Simulation summary

formula  space group  case  method  work function Φ [eV]
Zn₂Sr₃Ba  #99  (110)-oriented surface, 11.1 Å thick  r2SCAN+SOC  2.62